Simulation summary

With PBE+D3(BJ), we obtain for cubic ordered HgSe₀.₇₅S₀.₂₅ (P-43m) ((001) plane strained biaxially by +1.2%) a total energy per atom referenced to zero strain of 0.713 meV/atom and a mean in-plane stress σ∥ (positive = tensile) of 0.350 GPa.
With PET-MAD-S 1.6 (machine-learned potential), we obtain for Ti4CN (I-4m2) (-2% uniaxial strain along [100]) a total energy per atom referenced to zero strain of 5.781 meV/atom and a tension-positive uniaxial stress of -7.130 GPa.
Calculations on orthorhombic iron nickel boride FeNiB₂ (Pmc2₁) ((001) plane strained biaxially by +1.5%) with PBEsol yield a total energy per atom referenced to zero strain of 5.320 meV/atom and a mean in-plane stress σ∥ (positive = tensile) of 7.482 GPa.
Calculations on stannite copper iron tin sulfide (+4.5% [110] uniaxial strain, lateral dimensions fixed) with PET-OMat-S (machine-learned potential) yield a total energy per atom referenced to zero strain of 13.04 meV/atom and a tension-positive uniaxial stress of 4.361 GPa.
Calculations on monoclinic As₄Ge₂Sr₃ (P2₁/c) ((001) plane strained biaxially by +1%) with PET-MAD-S 1.6 (machine-learned potential) yield a total energy per atom referenced to zero strain of 1.213 meV/atom and a mean in-plane stress σ∥ (positive = tensile) of 0.704 GPa.
Calculations on rhombohedral indium gallium oxide InGaO₃ (R-3) (shear strain of +3.38% between the [1-100] and [11-20] directions) with PBE yield a total energy per atom referenced to zero strain of 3.148 meV/atom and a τ_shear of 2.553 GPa.
Calculations on a freestanding sheet of boron nitride (uniaxially strained by -1.2% along a shortest lattice vector) with PET-MAD-S 1.6 (machine-learned potential) yield a total energy per atom referenced to zero strain of 2.971 meV/atom and a 2D uniaxial stress σ (positive in tension) of -3.018 N/m.
Calculations on monoclinic ordered ZnGe₀.₅Si₀.₅N₂ (Pc) ((010) plane strained biaxially by +3%) with PBEsol (remark: doubtful) yield a total energy per atom referenced to zero strain of 22.79 meV/atom.
With CHGNet 0.3.0+D3(BJ) (machine-learned potential), we obtain for rhombohedral ordered Sc₀.₅Al₀.₅N (R-3m) ((0001) plane strained biaxially by +2%) a total energy per atom referenced to zero strain of 8.002 meV/atom and a mean in-plane stress σ∥ (positive = tensile) of 6.563 GPa.
Calculations on rhombohedral lithium hydroxide (R3m) (uniaxial [0001] strain of -3%) with PBE yield a total energy per atom referenced to zero strain of 2.104 meV/atom and a tension-positive uniaxial stress of -2.838 GPa.
Calculations on hexagonal BrNTi₂ (P-6m2) ((0001) plane strained biaxially by -2%) with PET-OMat-S (machine-learned potential) yield a total energy per atom referenced to zero strain of 12.52 meV/atom and a mean in-plane stress σ∥ (positive = tensile) of -7.597 GPa.
Calculations on GeSi5N8 (I-4) (-3% biaxial strain in the (001) plane) with SevenNet-l3i5 (machine-learned potential) yield a total energy per atom referenced to zero strain of 19.21 meV/atom and a mean in-plane stress σ∥ (positive = tensile) of -10.12 GPa.